First-principles data

## Re3Ir [Pm-3m], +2% biaxial strain in the (001) plane
PBEsol results
remark: doubtful
strain-induced change in total energy: 19.98 meV atom⁻¹